Formula & Space group & Theory & Result \\
\hline
Sc-Ir-Ga compound ScIr$_{6}$Ga$_{5}$ & Immm, orthorhombic & r²SCAN & ε″ (interband, 0.5 eV) 38; ε″ (interband, 0.75 eV) 36; ε″ (interband, 1 eV) 28; ε″ (interband, 1.25 eV) 22; ε″ (interband, 1.5 eV) 18; ε″ (interband, 2 eV) 18 \\
Mg-Ga compound Mg$_{5}$Ga$_{2}$ & Ibam, orthorhombic & r²SCAN & ε″ (interband, 0.5 eV) 48; ε″ (interband, 0.75 eV) 25; ε″ (interband, 1 eV) 21; ε″ (interband, 1.25 eV) 34; ε″ (interband, 1.5 eV) 76; ε″ (interband, 2 eV) 38 \\
yttrium indium arsenide Y$_{2}$InAs & Cmcm, orthorhombic & r2SCAN+rVV10 & ε″ (interband, 0.5 eV) 17; ε″ (interband, 0.75 eV) 6.9; ε″ (interband, 1 eV) 7.4; ε″ (interband, 1.25 eV) 9.0; ε″ (interband, 1.5 eV) 9.9; ε″ (interband, 2 eV) 13 \\
yttrium scandium silver carbide Y$_{2}$ScAgC & P4/mmm, tetragonal & r²SCAN & ε″ (interband, 0.5 eV) 31; ε″ (interband, 0.75 eV) 16; ε″ (interband, 1 eV) 14; ε″ (interband, 1.25 eV) 15; ε″ (interband, 1.5 eV) 15; ε″ (interband, 2 eV) 10 \\
Nb4WRh & P2/m & r²SCAN & ε″ (interband, 0.5 eV) 130; ε″ (interband, 0.75 eV) 88; ε″ (interband, 1 eV) 66; ε″ (interband, 1.25 eV) 54; ε″ (interband, 1.5 eV) 49; ε″ (interband, 2 eV) 30 \\
Mg-Zr-In compound Mg$_{2}$ZrIn & P4/mmm, tetragonal & r²SCAN & ε″ (interband, 3 eV) 11; ε″ (interband, 5 eV) 13 \\
DyPt2Ge2 & P4/nmm & r²SCAN & ε″ (interband, 3 eV) 10; ε″ (interband, 5 eV) 8.0 \\
Sc-Mg-Pd-Ga compound ScMgPd$_{4}$Ga$_{2}$ & P4/mmm, tetragonal & r²SCAN & ε″ (interband, 3 eV) 11; ε″ (interband, 5 eV) 7.2 \\
W-Ni-Al compound WNi$_{9}$Al$_{2}$ & P4/mmm, tetragonal & r²SCAN & ε″ (interband, 3 eV) 18; ε″ (interband, 5 eV) 6.8 \\
Y-Al compound YAl$_{4}$ & Imma, orthorhombic & r²SCAN & ε″ (interband, 3 eV) 20; ε″ (interband, 5 eV) 6.3 \\
RbAu2In2 & C2/m & r²SCAN & ε″ (interband, 3 eV) 7.6; ε″ (interband, 5 eV) 3.5 \\
Mg2Ir3Zn3 & Amm2 & r²SCAN & ε″ (interband, 3 eV) 7.5; ε″ (interband, 5 eV) 9.6 \\
Zr-W-In compound Zr$_{2}$WIn & P4/mmm, tetragonal & r²SCAN & ε″ (interband, 0.5 eV) 19; ε″ (interband, 0.75 eV) 35; ε″ (interband, 1 eV) 22; ε″ (interband, 1.25 eV) 20; ε″ (interband, 1.5 eV) 20; ε″ (interband, 2 eV) 22 \\
Tb-Zn compound Tb$_{3}$Zn$_{11}$ & Immm, orthorhombic & r²SCAN & ε″ (interband, 3 eV) 13; ε″ (interband, 5 eV) 8.6 \\
Ta-Rh-Zn compound TaRh$_{2}$Zn & Fm$\bar{3}$m, cubic & r²SCAN & ε″ (interband, 3 eV) 22; ε″ (interband, 5 eV) 14 \\
Y-Pt-Ga compound Y$_{4}$PtGa$_{3}$ & Pmm2, orthorhombic & r²SCAN & ε″ (interband, 0.5 eV) 67; ε″ (interband, 0.75 eV) 40; ε″ (interband, 1 eV) 32; ε″ (interband, 1.25 eV) 25; ε″ (interband, 1.5 eV) 19; ε″ (interband, 2 eV) 15 \\
cobalt iridium phosphide CoIrP & F$\bar{4}$3m, cubic & r²SCAN & ε″ (interband, 3 eV) 14; ε″ (interband, 5 eV) 8.7 \\
rubidium barium silver telluride RbBaAg$_{2}$Te$_{4}$ & I4mm, tetragonal & r2SCAN+rVV10 & ε″ (interband, 0.5 eV) 11; ε″ (interband, 0.75 eV) 3.2; ε″ (interband, 1 eV) 1.5; ε″ (interband, 1.25 eV) 0.82; ε″ (interband, 1.5 eV) 0.93; ε″ (interband, 2 eV) 0.48 \\
Sr6Pt2Ag & P-31m & r²SCAN & ε″ (interband, 0.5 eV) 38; ε″ (interband, 0.75 eV) 30; ε″ (interband, 1 eV) 28; ε″ (interband, 1.25 eV) 21; ε″ (interband, 1.5 eV) 18; ε″ (interband, 2 eV) 8.6 \\
Mg-Zn-Al compound Mg$_{3}$Zn$_{2}$Al & Fd$\bar{3}$m, cubic & r²SCAN & ε″ (interband, 3 eV) 8.5; ε″ (interband, 5 eV) 1.6 \\
scandium nickel rhodium silicide ScNiRhSi$_{2}$ & I$\bar{4}$m2, tetragonal & r²SCAN & ε″ (interband, 3 eV) 11; ε″ (interband, 5 eV) 8.2 \\
Mg-Ni-Cu compound Mg$_{6}$NiCu & Amm2, orthorhombic & r²SCAN & ε″ (interband, 3 eV) 7.2; ε″ (interband, 5 eV) 1.9 \\
ruthenium silicide Ru$_{2}$Si & C2/m, monoclinic & r²SCAN & ε″ (interband, 0.5 eV) 72; ε″ (interband, 0.75 eV) 46; ε″ (interband, 1 eV) 41; ε″ (interband, 1.25 eV) 37; ε″ (interband, 1.5 eV) 32; ε″ (interband, 2 eV) 31 \\
La-Y-Rh compound La$_{3}$YRh$_{8}$ & R3m, rhombohedral & r²SCAN & ε″ (interband, 0.5 eV) 70; ε″ (interband, 0.75 eV) 64; ε″ (interband, 1 eV) 56; ε″ (interband, 1.25 eV) 48; ε″ (interband, 1.5 eV) 44; ε″ (interband, 2 eV) 26 \\